Simulation summary

4H-carborundum (P6₃mc), interstitial N adjacent to the C self-interstitial (Nᵢ–Cᵢ), 4H polytype, charge -1, C1 symmetry, atom: the defect's C, with 2 C and 2 Si as neighbours by r2SCAN → largest principal self-force constant with all other atoms frozen 55.9 eV/Å², on-site IFC (intermediate axis, other atoms fixed) 28.2 eV/Å², lowest eigenvalue of the single-atom Hessian (all other atoms frozen) 14.0 eV/Å²
quartz (silicon(IV) oxide) (P3₂21), interstitial Cu adjacent to a C-on-Si substitution (Cuᵢ–C_Si), charge +2, C1 symmetry, atom: the defect's C, with 3 O as neighbours by r2SCAN → largest principal self-force constant with all other atoms frozen 76.7 eV/Å², on-site IFC (intermediate axis, other atoms fixed) 67.9 eV/Å², lowest eigenvalue of the single-atom Hessian (all other atoms frozen) 18.8 eV/Å²